Simulation summary

At the B3LYP-D4/C-PCM level, the fourth transition state in the aqueous cleavage of the Si-O bond of Si(NH2)2(OH)-OSiH3 (a cluster model of silicon oxynitride) by HF (3 further explicit waters, etchant at 1 mol/L, associative path; at this point: Si-F forms) shows a length of the Si–O bond to the leaving group of 1.654 Å, an absolute value of the imaginary frequency of 130 cm⁻¹, a r(Si–F, forming) of 2.505 Å and an angle between the forming bond and the leaving-group bond of 179 °.
According to B3LYP-D4/C-PCM, the first intermediate in the aqueous cleavage of the Si-O bond of SiF2-O in the ring SiF2O(SiH2O) (a cluster model of strained SiO2) by water (3 further explicit waters, in pure water, associative path; at this point: adduct) has a length of the Si–O bond to the leaving group of 1.795 Å.
According to B3LYP-D4/C-PCM, the first transition state in the aqueous cleavage of the Si-O bond of Si(OH)3-OTi(OH)3 (a cluster model of a silicate of Ti) by HF with H3O⁺ (3 further explicit waters, etchant at 1 mol/L, its parts already together, associative path; at this point: Si-F forms) has a length of the Si–O bond to the leaving group of 1.642 Å, an absolute value of the imaginary frequency of 198 cm⁻¹, a r(Si–F, forming) of 2.258 Å and an angle between the forming bond and the leaving-group bond of 82 °.
At the ωB97X-D3(BJ) level, the pre-reaction adduct of CH3C(O)OH with the OSiH2OSiH2OSiH2 ring en route to CH3C(O)OSiH2OSiH2OSiH2OH in the gas phase (singlet; second reactant: a molecular model of a siloxane ring of three Si; surface modeled: silica) shows a silicon–oxygen distance for the bond that the reaction forms of 3.16 Å and a Mayer bond order of the new Si–O bond made by the reaction of 0.03.